r2SCAN on HSE06 geometries run on β-Ga2O3 (C2/m), Cl_O–Fe_Ga pair, charge +1, spin 5/2, on the O site with 3 Ga at a mean 1.91 Å and the Ga site with 6 O at a mean 2.00 Å, about C1 symmetry, nucleus: O with 3 Ga at 1.88 to 2.04 Å and 1 Fe at 2.13 Å, 2.13 Å from the atom with the most spin (remark: in a test radical the isotropic part was over 25% off the all-electron value) finished: ¹⁷O isotropic hyperfine coupling constant = -11.0 MHz, anisotropic ¹⁷O hyperfine coupling constant b (A∥ = a + 2b) = -2.61 MHz
DFT (LDA) run on wurtzite AlN co-doped with Ga (8.33% of cation sites) and Y (8.33% of cation sites), unstressed, one Al40Ga4Y4N48 SQS, +P to −P along the lowest unconstrained path located, 48 f.u. switched (remark: not checked against measurements) finished: barrier height for polarization switching = 80.1 meV per formula unit
optB88-vdW//rev-vdW-DF2 run on Co(CO)3(NO)(ads) → Co(CO)2(NO)(ads) + CO(ads) on CoSi2(111) (Si termination, H precoverage 8.1 nm⁻²), supercell area of 1.12 nm² (remark: the same calculation in rev-vdW-DF2 missed its lab check on clean surfaces' barriers; the layer rearranges into a lower form than its reference; counts from the reactant's rearranged layer; the top may be too high, as its layer is in a higher form than the reactant's) finished: activation energy (Ea) relative to the adsorbed reactant state = 0.75 eV
DFT (LDA) run on (Sc, W) co-doped monoclinic HfO2 (P21/c) with 12.5% Sc and 6.25% W on the cation sites, zero external stress, random alloy modelled by one Hf26Sc4W2O64 SQS (remark: not checked against measurements) finished: relative energy with respect to the ferroelectric Pca2_1 phase = -60.4 meV per formula unit
DFT (r2SCAN) run on N5Ta4 (I4/m), Hf_Ta center, element-rich limits at μi = μi(pure element) or where a vacancy formation energy reaches zero, other compounds neglected (remark: not checked against measurements) finished: dissolution energy of Hf from bulk Hf (Ta-rich) = -1.47 eV, dissolution energy of Hf from bulk Hf (N-rich) = -3.43 eV
r2SCAN ΔSCF run on amorphous gallium zinc oxide with an atomic Ga:Zn ratio of 1:2, Ga atom (with a share of the trapped electrons; neighbours O at 1.90, 1.90, 2.08 and 2.12 Å; nearest metal Zn at 2.85 Å; 1.8 Å from the defect) at an O vacancy (charge 0; the missing O was bonded to 1 Ga and 3 Zn; nearest metals Zn at 1.6 Å, Zn at 1.7 Å, Ga at 1.8 Å, Zn at 2.3 Å and Zn at 3.5 Å) (remark: not checked against measurements; a learned potential made the glass) finished: XPS chemical shift ΔEb of the Ga 2p level relative to its mean in the defect-free film = 0.02 eV
LAK ΔSCF on r2SCAN geometries run on amorphous indium gallium zinc oxide with an atomic ratio of In:Ga:Zn = 2:1:3, O atom (neighbours Ga at 1.99 Å (which has 5 O), Zn at 2.03 Å (4 O), Zn at 2.03 Å (4 O), In at 2.22 Å (5 O); 2.44 Å from the defect) at an O vacancy holding one H (charge +1; as H on metal; the missing O was bonded to 3 In and 1 Zn; nearest metals In at 2.0 Å, In at 2.1 Å, Zn at 2.5 Å, In at 2.6 Å and Zn at 3.2 Å) (remark: not checked against measurements; a learned potential made the glass; without the cell's charged background, about 0.2 eV higher per unit of positive charge) finished: XPS chemical shift ΔEb of the O 1s level relative to its mean in the defect-free film = 0.02 eV
TASK run on a-La2O3/a-SiO2 interface with a nearby oxygen vacancy, at a depth of 2.4 Å in amorphous La2O3 from interface 1, 3-fold coordinated by La (remark: one site in one model; a lower structure may be missing; the same calculation in HSE06 missed its lab check) finished: Fermi level above the amorphous La2O3 VBM at which charge states +2 and +1 have equal formation energy = 2.88 eV
r2SCAN ΔSCF run on c-In2O3, Mg_In–Ti_In pair, charge 0, on the In site with 6 O at 2.18 Å and the In site with 6 O at 2.13 to 2.23 Å, atom: Ti with 6 O at 1.90 to 2.16 Å, part of the defect (remark: such values missed their lab check, which had only other elements) finished: Ti 2p XPS chemical shift vs. Ti on the In site (q = +1) = -0.39 eV, initial-state Ti 2p binding-energy shift with respect to the Ti_In defect with charge +1 = -0.41 eV, final-state relaxation contribution to the Ti 2p BE shift (reference: Ti on the In sublattice at charge +1) = 0.02 eV
HSE06 on r2SCAN+rVV10 geometries run on polar o-phase (Pca21) HfO2 (101) film with 6 layers of metal ions and vacuum on both sides, polar c axis, F⁻ adsorption on the positive face and F-for-O substitution on the negative face, 1 of each per 36 Å² surface cell (remark: not checked against measurements; the bare film is only metastable) finished: surface charge-pair formation energy E_f with respect to the clean film (per pair, HF in, H2O out, favorable if negative) = -4.243 eV, ionisation energy minus that of the adsorbate-free film (taken from the bulk valence band edge, mean of both sides) = 0.84 eV
rev-vdW-DF2//r2SCAN+rVV10 run on RuAl(110) with 1.0 F per nm² on the terrace, etch step *RuF3 + *F → RuF4(g) (the Ru is an adatom, and takes F from the terrace), 1.00 nm² supercell (remark: not checked against measurements; its electronic state is in doubt; r2SCAN+rVV10's magnetism here may be an artefact; the open-shell product is less sure) finished: ΔE_rxn (to separated products) = 5.72 eV, product desorption energy = 4.72 eV, E_des of the product from its lowest-energy adsorbed state found = 5.17 eV
DFT (PBEsol) run on (Sc, F) co-substituted perovskite BaTiO3 (1 Sc on Ti sites and 1 F on O sites per 8 formula units), clamped single-domain crystal at 0 K, lowest-energy atomic arrangement found, optimized at zero stress, space group Cm, referred to pseudocubic axes a ≤ b ≤ c (remark: the same calculation in r2SCAN+rVV10 missed its lab check; the cell is polar, so this may be a frozen ferroelectric's response) finished: directionally averaged static relative permittivity εr = 49.1, static dielectric constant along a = 57.7, total (electronic + ionic) dielectric constant along b = 57.7, c-axis static dielectric constant = 32.0
HSE06 on r2SCAN geometries run on amorphous indium gallium zinc oxide with an atomic ratio of In:Ga:Zn = 2:1:1, O atom (bonded to 3 In and 1 Ga; 2.64 Å from the defect) at an O vacancy (charge 0; the missing O was bonded to 1 In, 2 Ga and 1 Zn; nearest metals Ga at 1.6 Å, Ga at 1.6 Å, In at 2.2 Å, Zn at 2.4 Å and In at 3.7 Å) (remark: such values missed their lab check; a learned potential made the glass) finished: ¹⁷O NMR quadrupolar coupling parameter C_Q = -2.11 MHz
LAK with a full core hole on r2SCAN geometries run on amorphous indium gallium zinc oxide with an atomic ratio of In:Ga:Zn = 4:1:1, O atom (of a hydroxyl; neighbours In at 2.21 Å (which has 6 O), In at 2.25 Å (6 O), In at 2.30 Å (6 O); H at 1.018 Å; 1.02 Å from the defect) at interstitial H (charge +1; as a hydroxyl; nearest metals In at 2.5 Å, In at 2.6 Å, In at 2.6 Å, In at 2.7 Å and Ga at 2.8 Å), spectral broadening 1 eV, measured ZnO peak used as the energy calibration standard (remark: not checked against measurements; a learned potential made the glass) finished: O K-edge XANES peak height (absolute cross section, peak 1 of 2) = 0.89 Mb, cross section at the 2nd of 2 maxima in the O K-edge NEXAFS = 1.24 Mb
r2SCAN+rVV10 run on α-cristobalite SiO2(101) surface with 4.9 single silanol groups per nm², band of the Mo-O stretch of O bonded to Mo (one mode per cell) at the reacting site before the step O-MoOCl3* + NH3 → O-MoOCl2(NH2)* + HCl (earlier: MoOCl4 binds at O-H and loses Cl as HCl), 1.6 nm² surface cell (remark: such values missed their lab check in r2SCAN+rVV10) finished: harmonic frequency = 1057 1/cm, harmonic frequency with H replaced by D = 1057 1/cm
DD-RSH-CAM run on trigonal FOY, Rh_Y center (remark: less sure for a partly filled d or f shell; the host's gap may be too wide) finished: (1−/2−) level relative to the valence band maximum = 5.14 eV, (1−/2−) level's depth below the conduction band minimum = 3.38 eV
optB88-vdW//rev-vdW-DF2 run on reaction PtO(MeCp)* → Pt(MeCp)* + O* on Pt(111) (remark: the same calculation in rev-vdW-DF2 missed its lab check; an adsorbate's ring lies on the surface, and has nearly left its metal) finished: activation energy (Ea) relative to the adsorbed reactant state = 0.21 eV
hybrid DFT (HSE06) run on alpha-GaN, As_N–Cd_Ga pair, charge 0, spin 1/2, about Cs symmetry, nucleus: Ga with 4 N at 1.91 to 1.97 Å, 3.31 Å from the atom with the most spin (remark: the isotropic part lacks core polarization) finished: smallest-magnitude principal value of the ⁶⁹Ga hyperfine tensor = -10.1 MHz, ⁶⁹Ga A-tensor eigenvalue of intermediate magnitude = -10.9 MHz, principal value of A(⁶⁹Ga) with the greatest magnitude = -11.1 MHz
DFT (r2SCAN) run on C (Fd-3m), sulfur replacing carbon at the Shockley partial of 30° character, Burgers vector 1/6⟨112⟩, line along ⟨110⟩, glide plane (111), core structure: glide set, with its core atoms paired along the line, one defect per 10.1 Å of line (remark: this method missed its lab check in Si) finished: segregation energy from the bulk (charge state +1) to the dislocation core (charge state 0), Fermi level at mid-gap, sign chosen so that positive means attraction = 3.83 eV, dislocation binding energy of the defect with charge +2, positive if attractive = 1.25 eV, dislocation binding energy of the defect with charge +1, positive if attractive = 2.95 eV, dislocation binding energy of the defect with charge 0, positive if attractive = 4.82 eV, dislocation binding energy of the defect with charge -1, positive if attractive = 5.29 eV
optB86b-vdW on r2SCAN geometries run on Al2Pt (Fm-3m), Ti_Pt center (remark: not checked against measurements) finished: heat of solution of titanium (references: bulk Ti and bulk Pt) = 4.27 eV
hybrid DFT (HSE06) run on O_i in a-In-Ga-O (In:Ga = 1:5), mean over 5 sites with 3 Ga around the defect's anion (remark: a learned potential made the glass; not checked against measurements; a lower hop is often missed) finished: lowest single-hop barrier (charge -2, the spare oxide ion moves on) = 0.90 eV
hybrid DFT (HSE06) run on Ga7AlAs8 (F-43m), Mg on Ga's site, an ordered alloy, on the 24g site with 4 As neighbours at a mean 2.46 Å, with the pure elements as reservoirs (remark: not checked against measurements) finished: energy of defect formation with the Fermi level at the gap centre = 0.13 eV, defect charge state q (EF at midgap) = -1 e, energy of formation for net charge -1 with the electron chemical potential at the VBM = 0.88 eV
r2SCAN on r2SCAN+rVV10 geometries run on pristine hexagonal La2O3(0001), reacted SiH2Cl2 (split into ClH2Si (on La and O) and Cl (on La)), 0.83 nm⁻² coverage (remark: other products may be lower) finished: change in the vacuum energy level from the adsorbate-free to the adsorbate-covered surface = 0.63 eV
hybrid DFT (HSE06) run on wurtzite AlN, S_N–V_N pair, lowest-energy structure taken separately for each charge (remark: not checked against measurements) finished: algebraically smallest eigenvalue of Pij, the elastic dipole tensor, in the +1 charge state with EF at the valence-band edge (positive if the crystal expands) = 8.7 eV, intermediate principal component of the defect elastic dipole in charge state +1, Fermi energy at the valence-band maximum, positive for a defect that expands the host = 14.3 eV, P_max(q = +1, EF = E_VBM), largest eigenvalue of the elastic dipole tensor (positive = expansion) = 23.0 eV
rev-vdW-DF2 run on bare Cu(111), band of the bend of CH bonded to two C and Ru (mixed with the C-C stretch of CH bonded to two C and Ru; the 4th highest in wavenumber of 6 such; 2 modes per cell) at the reacting site after the step RuCp2 → Ru(C5H5)* + C5H5*, 0.9 nm² cell (remark: such values missed their lab check in r2SCAN+rVV10; the product may have lower forms) finished: intensity-weighted band center in the harmonic approximation = 978 1/cm
DD-r2SCAN + one-dimensional multiphonon theory with HSE06 coupling run on anatase O2Ti (I41/amd), Cu_Ti center, overall spin moment 4 μB when the defect charge is +1, 3 μB when it is 0 (remark: the same atoms are lower as another defect; the host also self-traps holes; from an extrapolated curve; such values missed their lab check badly, and real capture can be far faster) finished: direct non-radiative multiphonon capture cross-section for holes at 300 K, defect initially in charge state 0 = 7.6e-15 cm²
rev-vdW-DF2//r2SCAN+rVV10 run on tungsten (100) surface, bare before adsorption, with 2.5 × 10¹⁴ F atoms/cm² adsorbed, reaction HF(g) → F(surface) + 1/2 H2(g), 0.80 nm² supercell (remark: r2SCAN+rVV10 missed its lab check; r2SCAN+rVV10's magnetism here may be an artefact) finished: average ΔE of reaction over the coverage range from zero to the present coverage = -1.78 eV
PBEsol + Landauer transport run on Co-substituted Σ5 (210)[001] STGB (Ni site) of CsCl-type NiAl, 5.45 at/nm² of solute (remark: the same calculation in r2SCAN missed its lab check on pure metals' clean boundaries; the solute hardly binds there; the solute's site lies off the boundary plane; what a magnetic solute adds depends strongly on the functional; the functionals differ on the solute's moment; may not be converged; its magnetic state is unsure) finished: spin-up channel area-specific resistance = 1.97 fΩ m², spin-down specific resistance = 2.11 fΩ m²
rev-vdW-DF2 on r2SCAN+rVV10 geometries run on one N atom on free-standing monolayer h-BN, 21.8° tilt grain boundary (pentagons and heptagons, B–B bonds), from-above landing site, relaxed defect with distinguishable upper and lower sides finished: net spin moment = 1 μB
HSE06-D3(BJ)//r2SCAN+rVV10 run on amorphous Al2O3 with 7.2 OH groups per square nanometer, reaction O-H* + Si2Cl6 → O-Si(SiCl3)Cl2* + HCl (first ligand exchange; SiCl3 = trichlorosilyl), 1.11 nm² supercell (remark: r2SCAN+rVV10 missed its lab check on barriers; a higher saddle may lie on the way; one patch of a glass that a learned potential made; other bonds change too) finished: activation energy with respect to the adsorbed reactant = 0.20 eV, saddle-point energy relative to the separated reactants = -1.38 eV, reverse activation barrier measured from the adsorbed final state = 0.55 eV, energetic span δE, max(Ej − Ei) with state j after state i, desorption included = 0.46 eV
HISS run on a Si vacancy near the interface of Al2O3 on Si(001), 0.4 Å into the Si from interface 2, the lower (001) face of Si against Al2O3, at a site bonded to 2 O + 2 Si (remark: one site in one model; one charge is only metastable; includes a wider rearrangement of the stack; the carrier is trapped on other atoms nearby; its rebonding leaves an atom further out short of a bond; not converged with the cell's size; the same calculation in HSE06 missed its lab check) finished: trap energy ET − EV for the +2/+1 transition, referenced to the Si valence band = -0.30 eV
hybrid DFT (HSE06) run on interstitial H near the interface of amorphous Al2O3 on amorphous SiO2, 0.7 Å into the amorphous SiO2 from interface 1, bonded to 1 O at charge +1, bonded to 2 Al at charge -1 (remark: one site in one model; a metastable level; its depth differs with its charge; this method missed its lab check) finished: Fermi level above the amorphous Al2O3 VBM at which charge states 0 and -1 have equal formation energy = 2.04 eV, EC − Et (0/-1, a-Al2O3) = 3.40 eV, Fermi level above the amorphous SiO2 VBM at which charge states 0 and -1 have equal formation energy = 2.56 eV, EC − Et (0/-1, a-SiO2) = 4.91 eV